Calculated properties

With rev-vdW-DF2, we obtain for the Ni(NO)* → Ni* + NO* step on aluminum-terminated Ni2Al3(10-11) (remark: this method missed its lab check; a ligand is bound by another atom than usual) an activation energy from the adsorbed reactant of 0.25 eV.

Calculations on the point defect Re(Al) in wurtzite aluminum nitride (space group P63mc, #186) (total spin moment of 1 μB in the -1 charge state and 0 μB in the -2 charge state, with a metastable structure in the -1 charge state) with r2SCAN meta-GGA (remark: this method missed its lab check) yield a transition level ε(-/2-) measured from the VBM of 4.00 eV and a transition level ε(-/2-) measured down from the CBM of 0.91 eV.